First-principles data

At the DFT (PBEsol) level, the O5 Ta1 V1(010) surface (P21/m) (3.7 Å film) shows an E_vac − E_CBM of 5.04 eV.
According to DFT (PBEsol), Al4 As5 B4 P1 Sb2 (P1) has a density of states within about 0.4 eV of the Fermi energy of 0.135 states/eV per atom and an enthalpy of mixing ΔH_mix from the Cm end members Al2B2As3Sb and Al2B2P3Sb of 4.138 meV per atom.
According to DFT (PBEsol), the C38-type MnAlGe(001) surface (5.8 Å film) has a maximum spin magnetic moment on a single atom of 2.106 μ_B.
According to DFT (PBEsol), a (100) film of B2 Fe1 Mn1 (about 7 Å thick (on the ordered crystal's own axes)) has a unit-cell parameter a of 4.028 Å, a b-axis length of 5.313 Å, a mean nearest-neighbour distance of 1.924 Å and a thickness t measured between outermost atomic centres of 5.913 Å.